{"formula": "diamond-cubic Ge", "sg": "Fd-3m", "case": "Bi on Ge's site next to a vacancy of Ge, at the measured lattice, charge -2, spin 1/2, about Cs symmetry, nucleus: Ge with 4 Ge at 2.46 to 2.52 Å, 2.52 Å from the atom with the most spin, mean of 2 alike", "xc": "r2SCAN on HSE06 geometries", "remark": "probably depends on the cell's size; sensitive to the k-mesh; the isotropic part lacks core polarization", "a_iso(⁷³Ge) [MHz]": -17.0, "⁷³Ge anisotropic hf coupling A_aniso (A∥ = A_iso + 2A_aniso) [MHz]": -2.87}
{"formula": "rutile GeO2", "sg": "P42/mnm, #136", "case": "tungsten on the germanium site, charge +1, spin 1/2, about D2h symmetry, nucleus: Ge with 6 O at 1.85 to 1.92 Å, 2.95 Å from the atom with the most spin, mean of 2 alike", "xc": "DD-PBE0 on HSE06 geometries", "remark": "the isotropic part lacks core polarization", "a_iso(⁷³Ge) [MHz]": -63.2, "⁷³Ge anisotropic hf coupling A_aniso (A∥ = A_iso + 2A_aniso) [MHz]": -0.96}
{"formula": "bixbyite Y2O3", "case": "complex formed by germanium on the yttrium site and nitrogen on the oxygen site, charge -1, spin 1/2, on the Y site with 6 O at a mean 2.28 Å, about C1 symmetry, nucleus: Ge with 1 N at 1.82 Å and 2 O at 1.91 to 1.95 Å, part of the defect and with the most spin", "xc": "r2SCAN on HSE06 geometries", "remark": "this charge is never the stable one; the isotropic part lacks core polarization", "a_iso(⁷³Ge) [MHz]": -670, "⁷³Ge anisotropic hf coupling A_aniso (A∥ = A_iso + 2A_aniso) [MHz]": -18.1}
{"formula": "baddeleyite (ZrO2)", "case": "complex formed by germanium on the zirconium site and germanium on the zirconium site, charge -1, spin 1/2, about C1 symmetry, nucleus: Ge with 3 O at 1.83 to 1.87 Å, part of the defect and with the most spin", "xc": "hybrid DFT (HSE06)", "remark": "this charge is never the stable one; the isotropic part lacks core polarization", "a_iso(⁷³Ge) [MHz]": -1028, "⁷³Ge anisotropic hf coupling A_aniso (A∥ = A_iso + 2A_aniso) [MHz]": -15.6}
{"formula": "beta-Ga2O3", "sg": "C2/m, #12", "case": "complex formed by iron on the gallium site and germanium on the gallium site, charge 0, spin 2, on the Ga site with 4 O at a mean 1.84 Å and the Ga site with 6 O at a mean 2.00 Å, about C1 symmetry, nucleus: Ge with 4 O at 1.73 to 1.78 Å, part of the defect, 3.32 Å from the atom with the most spin", "xc": "r2SCAN on HSE06 geometries", "remark": "the isotropic part lacks core polarization", "a_iso(⁷³Ge) [MHz]": -1.12, "⁷³Ge anisotropic hf coupling A_aniso (A∥ = A_iso + 2A_aniso) [MHz]": 0.07}
{"formula": "c-Si", "case": "complex formed by substitutional germanium and substitutional tellurium, charge +1, spin 1/2, about C3v symmetry, nucleus: Ge with 3 Si at 2.37 to 2.38 Å and 1 Te at 2.73 Å, part of the defect and with the most spin", "xc": "hybrid DFT (HSE06)", "remark": "probably depends on the cell's size; sensitive to the k-mesh; rough, as it's sensitive to the k-mesh; the isotropic part lacks core polarization", "a_iso(⁷³Ge) [MHz]": -2.46, "⁷³Ge anisotropic hf coupling A_aniso (A∥ = A_iso + 2A_aniso) [MHz]": -4.53}
{"formula": "4H-SiC", "case": "complex formed by boron on the silicon site and germanium on the silicon site, 4H polytype, charge 0, spin 1/2, on the hexagonal site of Si and the hexagonal site of Si, about C1 symmetry, nucleus: Ge with 4 C at 1.96 to 1.98 Å, part of the defect, 3.66 Å from the atom with the most spin", "xc": "hybrid DFT (HSE06)", "remark": "the isotropic part lacks core polarization", "a_iso(⁷³Ge) [MHz]": 0.83, "⁷³Ge anisotropic hf coupling A_aniso (A∥ = A_iso + 2A_aniso) [MHz]": -0.07}
{"formula": "cubic diamond (C)", "case": "germanium-vacancy complex, charge -1, spin 1/2, about C2h symmetry, nucleus: Ge with 6 C at 2.00 to 2.02 Å, part of the defect, 2.02 Å from the atom with the most spin", "xc": "hybrid DFT (HSE06)", "remark": "the isotropic part lacks core polarization", "a_iso(⁷³Ge) [MHz]": 51.0, "⁷³Ge anisotropic hf coupling A_aniso (A∥ = A_iso + 2A_aniso) [MHz]": -1.02}
{"formula": "alpha-Al2O3", "sg": "R-3c", "case": "Ge on Al's site next to N on O's site, charge +1, spin 1/2, about C1 symmetry, nucleus: Ge with 1 N at 1.85 Å and 5 O at 1.85 to 1.99 Å, part of the defect, 1.85 Å from the atom with the most spin", "xc": "r2SCAN on HSE06 geometries", "remark": "the isotropic part lacks core polarization", "a_iso(⁷³Ge) [MHz]": 18.3, "⁷³Ge anisotropic hf coupling A_aniso (A∥ = A_iso + 2A_aniso) [MHz]": 0.39}
{"formula": "zinc blende Si0.5Ge0.5", "sg": "F-43m, #216", "case": "yttrium on the silicon site, an ordered alloy, charge 0, spin 1/2, about Cs symmetry, nucleus: Ge with 4 Si at 2.39 to 2.42 Å, 3.19 Å from the atom with the most spin, mean of 2 alike", "xc": "DD-PBE0 on HSE06 geometries", "remark": "sensitive to the k-mesh; rough, as it's sensitive to the k-mesh; the isotropic part lacks core polarization", "a_iso(⁷³Ge) [MHz]": -6.94, "⁷³Ge anisotropic hf coupling A_aniso (A∥ = A_iso + 2A_aniso) [MHz]": -0.78}
{"formula": "wurtzite AlN", "sg": "P63mc", "case": "Ge on Al's site next to a vacancy of N, charge +1, spin 1/2, about Cs symmetry, nucleus: Ge with 3 N at 1.93 Å, part of the defect and with the most spin", "xc": "r2SCAN on HSE06 geometries", "remark": "the isotropic part lacks core polarization", "a_iso(⁷³Ge) [MHz]": -417, "⁷³Ge anisotropic hf coupling A_aniso (A∥ = A_iso + 2A_aniso) [MHz]": -9.49}